Computed values

At the DFT (PBE) level, Zr₆CN₅ (C2/m) ((010) in-plane biaxial strain of +1%) shows a first-shell C bond distance (max.) of 2.313 Å and a lattice strain Δd/d_0 of the (010) planes of -0.385 %.